Computed values

Compound & Symmetry & Theory & Remark & Excess enthalpy over a mechanical mixture of Cm Hf₃S₃Se₂Te and Cm Re₃S₃Se₂Te [meV per atom] \\
\hline
Hf₂ReS₃Se₂Te & Cm, #8 & vdW-DF2 & doubtful: it includes the strain energy of another functional's geometry & -45.97 \\